{"compound": "vacant O site in amorphous In–Ga–Zn oxide (In:Ga:Zn = 3:2:1)", "method": "HSE06 (relaxed in HSE06)", "remark": "a learned potential made the glass; not checked against measurements", "standard deviation over samples of the long-range migration barrier from the deepest site (charge +2) [eV]": 0.21}